First-principles data

DFT (PBEsol) predicts that Li2SnN2 in P-3m1 (+3.38% shear strain between [0001] and [1-100]) has an energy relative to the unstrained cell of 3.256 meV/atom and a shear stress of 3.072 GPa.

CHGNet 0.3.0 (machine-learned potential) gives ordered CsAg2Cl2I0.5Br0.5 in Pm (-2.4% [001] uniaxial strain) an energy relative to the unstrained cell of 0.186 meV/atom and a uniaxial stress, positive in tension of -0.065 GPa.

DFT (PBEsol) predicts that Sc2InGaO6 in R3 (+1.5% shear strain between [0001] and [11-20]) has an energy relative to the unstrained cell of 0.606 meV/atom and a shear stress of 1.157 GPa.

SevenNet-0 (machine-learned potential) predicts that ordered Si0.25Ge0.75C in P-43m (-1% [001] uniaxial strain) has an energy relative to the unstrained cell of 0.725 meV/atom and a uniaxial stress, positive in tension of -1.983 GPa.

SevenNet-0 (machine-learned potential) gives CuCrTe2 in P-4m2 (-1% [100] uniaxial strain) an energy relative to the unstrained cell of 0.251 meV/atom and a uniaxial stress, positive in tension of -0.269 GPa.

MACE-MPA-0 (machine-learned potential) gives a freestanding sheet of MoReS4 (isotropic in-plane strain of +3%) an energy relative to the unstrained cell of 32.37 meV/atom and a mean in-plane stress, positive in tension of 5.354 N/m.

GFN1-xTB (tight binding) gives ordered W0.875Mo0.125 in C2/m (-2.4% biaxial strain parallel to (001)) an energy relative to the unstrained cell of 33.12 meV/atom and a mean in-plane stress, positive in tension of -13.47 GPa.

RPBE gives inverse perovskite Ba3PbO in Pm-3m (-2.4% (001) biaxial strain, out-of-plane dimension fixed) an energy relative to the unstrained cell of 10.47 meV/atom and a mean in-plane stress, positive in tension of -2.115 GPa.

DFT (r2SCAN) gives Ga3PSb2 in Imm2 (-3.6% biaxial strain in the (010) plane, other dimensions held) an energy relative to the unstrained cell of 35.45 meV/atom and a mean in-plane stress, positive in tension of -6.516 GPa.

DFT (PBE) gives Co2NiSi6 in P-3m1 (-1.2% biaxial strain parallel to (0001)) (remark: doubtful) an energy relative to the unstrained cell of 3.735 meV/atom.

PBE+D3 gives AlGaF6 in R-3 (+1.5% biaxial strain in the (0001) plane) an energy relative to the unstrained cell of 0.894 meV/atom and a mean in-plane stress, positive in tension of 0.805 GPa.

PET-OMat-S (machine-learned potential) predicts that MoFeSn in P63/mmc (-2% biaxial strain parallel to (0001)) has an energy relative to the unstrained cell of 12.72 meV/atom and a mean in-plane stress, positive in tension of -6.608 GPa.

DFT (PBE) predicts that Ba3GeO5 in I4/mcm (+1% biaxial strain parallel to (001)) has an energy relative to the unstrained cell of 0.847 meV/atom and a mean in-plane stress, positive in tension of 0.837 GPa.

SevenNet-l3i5 (machine-learned potential) gives MnFe2Pt3Ni6 in Pmm2 ([001]–[100] shear strain: +4.5%) an energy relative to the unstrained cell of 6.737 meV/atom and a shear stress of 3.907 GPa.

DFT (PBEsol) gives ScCdInO4 in R3m (+2.4% biaxial strain parallel to (0001)) an energy relative to the unstrained cell of 11.88 meV/atom and a mean in-plane stress, positive in tension of 5.755 GPa.

PET-OMAD-S (machine-learned potential) gives Na4SnS4 in P-421c (+1% [110] uniaxial strain) an energy relative to the unstrained cell of 0.240 meV/atom and a uniaxial stress, positive in tension of 0.322 GPa.

PET-OMat-S (machine-learned potential) predicts that a freestanding sheet of CrSBr (uniaxial strain of +1.2% in the sheet plane, transverse to the shortest primitive vector) has an energy relative to the unstrained cell of 1.203 meV/atom and a uniaxial stress, positive in tension of 1.122 N/m.

DFT (LDA) gives InP (-1% biaxial strain parallel to (001)) an energy relative to the unstrained cell of 1.466 meV/atom and a mean in-plane stress, positive in tension of -0.950 GPa.

DFT (r2SCAN) gives Al2Cu in P-3m1 (+1% biaxial strain parallel to (0001)) (remark: doubtful) an energy relative to the unstrained cell of 1.715 meV/atom.

DFT (LDA) gives ordered Zn0.5Hg0.5I2 in P-4m2 (-2.4% [100] uniaxial strain) an energy relative to the unstrained cell of 2.285 meV/atom and a uniaxial stress, positive in tension of -0.876 GPa.

DFT (PBE) predicts that ordered Mg0.25Cd0.25Hg0.5Te in Pmm2 (-1.5% [001] uniaxial strain) has an energy relative to the unstrained cell of 0.558 meV/atom and a uniaxial stress, positive in tension of -0.310 GPa.

MACE-MPA-0 (machine-learned potential) predicts that L12 TiPt3 in Pm-3m (+1.2% biaxial strain parallel to (001)) has an energy relative to the unstrained cell of 4.737 meV/atom and a mean in-plane stress, positive in tension of 4.004 GPa.

PET-MAD-S 1.6 (machine-learned potential) predicts that a sheet of Sb2Se2Te (+2.25% uniaxial strain in its plane, at right angles to a shortest lattice vector, other dimensions held) has an energy relative to the unstrained cell of 2.823 meV/atom and a uniaxial stress, positive in tension of 1.318 N/m.

WC predicts that tetragonal WO3 in P4/nmm (-0.8% biaxial strain parallel to (001)) has an energy relative to the unstrained cell of 2.579 meV/atom and a mean in-plane stress, positive in tension of -3.637 GPa.